Simulation summary

AsGeLaNi2 in P4/nmm, #129
functional: r2SCAN meta-GGA
remark: metallic, and in good metals electrons carry most of the heat
electronic heat conductivity λ_e at 300 K by the Wiedemann–Franz–Lorenz law: 29 W/(m K)
Pugh's ratio B/G: 2.00
P-wave velocity V_P: 5.12 km s⁻¹
v_t: 2.80 km s⁻¹
mean sound velocity v_m: 3.12 km s⁻¹
Θ_D: 362 K
minimum lattice thermal conductivity κ_min: 0.91 W/(m K)

AlMnNiPd in I-4m2, #119
functional: r2SCAN meta-GGA
magnitude of e²qQ/h at the Ni site: 5.71 MHz
highest ν_NQR(Ni): 2.85 MHz
V_zz at the Pd nucleus: 1.13 ×10²¹ V/m²
η_Q(Pd): 0.00
magnitude of e²qQ/h at the Pd site: 18.0 MHz
highest ν_NQR(Pd): 5.39 MHz

BBa3PS7 in Pnma, #62
functional: r2SCAN + SOC
VB spin splitting: 0.00 meV
VB spin-splitting coefficient α: 0.00 eV Å
spin splitting of the conduction band: 0.00 meV
conduction-band spin-splitting constant α: 0.00 eV Å

Al2Fe9Y in P4/mbm, #127
functional: r2SCAN meta-GGA
n(Y 4d) per atom summed over filled states: 2.3
occupied Y 4d band centre relative to E_F: -2.34 eV
n(Fe 3d) per atom summed over filled states: 6.7
occupied Fe 3d band centre relative to E_F: -2.67 eV
n(Al 3p) per atom summed over filled states: 2.7
occupied Al 3p band centre relative to E_F: -3.32 eV